DFT results

A pair made of a F interstitial defect and a Fe-for-Ga substitution (F_i–Fe_Ga) in GaN (charge -1, spin 5/2, about Cs symmetry, nucleus: Ga with 4 N at 1.91 to 1.95 Å, 3.2 Å from the atom with the most spin, mean of 2 alike) was studied in r2SCAN on HSE06 geometries, where its ⁶⁹Ga quadrupole coupling constant equals -7.41 MHz and its atomic spin population (Voronoi partitioning) equals 0.008 electrons.